SevenNet-l3i5 (machine-learned potential) predicts that Nb4AlN3 (space group No. 194) has a formation energy of -0.8 eV/atom.

PBE gives WTiC (space group Pna21) (-0.75% biaxial strain in the (001) plane) a lattice constant a of 5.218 Å, a lattice constant b of 5.990 Å, a lattice constant c of 4.800 Å, a density of 10.79 g/cm³, a mean distance to the nearest neighbour of 2.102 Å and a shortest distance from W to its first shell of neighbours of 2.101 Å.

r2SCAN predicts that Li3VS4 (space group No. 215) has a Poisson's ratio (Hill average) of 0.276, a longitudinal speed of sound in a polycrystal of 3.687 km/s, a transverse speed of sound in a polycrystal of 2.051 km/s and an elastic Debye temperature of 229.2 K.

PBE predicts that Ga4NP3 (space group No. 115) (sheared by +2.25% between the [100] and [001] axes) has a computed smallest direct gap of 0.490 eV.

PBEsol predicts that SnSi2Ge3 (space group No. 9) has a formation energy of 0.0 eV/atom.

mBJ predicts that InAg7O4 (space group No. 166) has a mean electron effective mass of 0.45 m_e.

PBEsol gives Si2GeSn (space group Pmm2) (+3% shear strain between [100] and [001]) a computed band gap of 0.0 eV.

vdW-DF predicts that Cs4RhCuC4 (space group No. 164) (+4.5% (11-20) biaxial strain) (remark: doubtful) has a hole mass (harmonic mean over directions) of 5.601 m_e.

r2SCAN gives Bi2TiAlO6 (space group No. 225) (remark: doubtful) a density of states within about 0.2 eV of the Fermi level of 0.338 states/eV per atom.

PBEsol gives TiGe (space group No. 216) a volume of 24 Å³/atom.

PBEsol predicts that Fe2Co4PbSi (space group No. 166) (+0.5% (0001) biaxial strain) has a density of states within about 0.2 eV of the Fermi level of 0.659 states/eV per atom, a spin polarisation near the Fermi level of -28.50 % and a largest spin moment on one atom of 2.743 μB.

PBEsol gives BaLi2Se2 (space group No. 139) a hole mass (harmonic mean over directions) of 0.538 m_e.

LDA predicts that Ta2O5 (space group No. 65) (uniaxial strain ∥ [010]: +2%) (remark: without LO-TO splitting) has a highest zone-center phonon frequency of 862 cm-1.

SevenNet-l3i5 (machine-learned potential) predicts that IrCo3Si4 (space group No. 146) has a lowest optical phonon at the zone centre (negative if imaginary) of 104.3 cm⁻¹.

PBE predicts that Li2TaNbO6 (space group No. 146) (remark: doubtful: it includes the strain energy of another functional's geometry) has a formation energy of -2.6 eV/atom.

MACE-MPA-0 (machine-learned potential) predicts that Cu2ScGaO4 (space group No. 164) has a lowest optical phonon at the zone centre (negative if imaginary) of 51.16 cm⁻¹.

vdW-DF-C09 gives WSTe (space group No. 187) (remark: doubtful: the gap is so narrow that the bands may be crossed or inverted) a computed band gap of 0.1 eV.

PBEsol predicts that CoPt2Ni2 (space group No. 44) has a net magnetic moment of 0.8 μB/atom.

HSE06@PBE predicts that Si2GeO6 (space group No. 21) (20 GPa) has a computed band gap of 4.8 eV.

PBEsol gives In2GaP3 (space group No. 119) an elastic Debye temperature of 328.4 K.

r2SCAN predicts that GaAl6SbAs6 (space group No. 8) has a formation energy of -0.5 eV/atom.

r2SCAN gives cubic K2SnBr6 (space group Fm-3m) a computed band gap of 1.6 eV.

PBE+D3(BJ) gives InGaSeTe (space group No. 156) (sheared by +2.25% between the [0001] and [11-20] axes) an energy relative to the unstrained cell of 0.463 meV/atom and a shear stress of 0.220 GPa.

PBE gives AuLi5Cl6 (space group No. 146) (uniaxial strain ∥ [0001]: -1.2%) a volume of 22 Å³/atom.